Sc6Bi4SeS (space group C2/m) by SCAN (remark: doubtful: it includes the strain energy of another functional's geometry) => alloy formation enthalpy from the Immm parent compounds Sc3Bi2Se and Sc3Bi2S 0.666 meV per atom